Crystal, System, Functional, Remark, Reaction energy (from the separated reactants to the adsorbed products) [eV]
amorphous SiO2 with 4.1 OH per nm², "reaction [C8H10O2Si]H* + RuO4 → [C8H10O2Si]ORuO2(OH)* at a full inhibitor layer of trimethoxy(phenyl)silane (bound by SiPh(OMe)3 + H* → SiC8H11O2* + CH4O; 2.1 per nm²), less one molecule per cell,, 1.45 nm² cell", rev-vdW-DF2//r2SCAN+rVV10, not checked against measurements; one patch of a glass that a learned potential made; the reference layer relaxed to a lower form; the slab has a lower form, -1.29